compound & symmetry & theory & density [g/cm³] & cohesive energy [eV/atom] & states at Fermi level [per eV per atom] \\
\hline
RbY7Te20 & Cmcm, orthorhombic & r2SCAN+rVV10 & 6.04 & 4.05 & 0.043 \\